hexagonal TlAlSiO<sub>4</sub> (space group P6<sub>3</sub>, hexagonal) by DFT (PBE) → orientationally averaged effective hole mass (harmonic average) 1.950 m_e
orthorhombic Sr<sub>2</sub>HfZrO<sub>6</sub> (space group Amm2, orthorhombic) by DFT (PBEsol) (remark: doubtful) → orientationally averaged effective hole mass (harmonic average) 1.343 m_e
TiSiN2O (space group Cc), at 4 GPa by DFT (PBEsol) → orientationally averaged effective hole mass (harmonic average) 2.248 m_e
tetragonal LiAuCl<sub>2</sub> (space group P4/mmm, tetragonal) by DFT (PBEsol) → orientationally averaged effective hole mass (harmonic average) 0.836 m_e
tetragonal NaLiB<sub>2</sub>O<sub>4</sub> (space group I-4, tetragonal), under 3 GPa by DFT (PBE) (remark: doubtful) → orientationally averaged effective hole mass (harmonic average) 3.323 m_e
tetragonal LiScO<sub>2</sub> (space group P4<sub>1</sub>2<sub>1</sub>2, tetragonal) by DFT (PBEsol) → orientationally averaged effective hole mass (harmonic average) 4.799 m_e, G<sub>VRH</sub> 19.71 GPa, VRH Young's modulus 54.08 GPa, elastic constant C<sub>11</sub> 74.80 GPa, elastic constant C<sub>12</sub> 67.56 GPa
tetragonal LaYSc<sub>2</sub>O<sub>6</sub> (space group P4/mmm, tetragonal) by r2SCAN meta-GGA → orientationally averaged effective hole mass (harmonic average) 0.735 m_e
orthorhombic Na<sub>2</sub>TeO<sub>3</sub> (space group Pma2, orthorhombic), +1.5% strain along the [100] axis, no transverse cell relaxation by DFT (PBE) → orientationally averaged effective hole mass (harmonic average) 1.797 m_e
cubic SrTiO<sub>3</sub>, ε_[110] = -2%, uniaxial by DFT (PBEsol) (remark: doubtful) → orientationally averaged effective hole mass (harmonic average) 1.102 m_e
CsCaHfNbO6 (space group F-43m) by r2SCAN meta-GGA (remark: doubtful) → orientationally averaged effective hole mass (harmonic average) 1.463 m_e
Sb<sub>2</sub>SSeI<sub>2</sub>, freestanding sheet by PBE+D3(BJ) → orientationally averaged effective hole mass (harmonic average) 2.313 m_e
monoclinic La<sub>2</sub>YAlO<sub>6</sub> (space group Pm, monoclinic) by MS2 (remark: doubtful) → orientationally averaged effective hole mass (harmonic average) 2.542 m_e
tetragonal Hf<sub>2</sub>ZrTiS<sub>8</sub> (space group P-42m, tetragonal) by DFT (PBE) (remark: doubtful) → orientationally averaged effective hole mass (harmonic average) 0.849 m_e
tetragonal MgSnZn<sub>2</sub>O<sub>4</sub> (space group P-42m, tetragonal), under 12 GPa by GLLB-SC (remark: doubtful) → orientationally averaged effective hole mass (harmonic average) 1.538 m_e
trigonal La<sub>2</sub>O<sub>2</sub>Se (space group P-3m1, trigonal), ε_[0001] = +2%, uniaxial by DFT-LDA → orientationally averaged effective hole mass (harmonic average) 0.899 m_e
monoclinic ordered HfS<sub>0.25</sub>Se<sub>1.75</sub> (space group Cm, monoclinic), +2.4% biaxial strain in (100), no Poisson relaxation by LAK → orientationally averaged effective hole mass (harmonic average) 0.504 m_e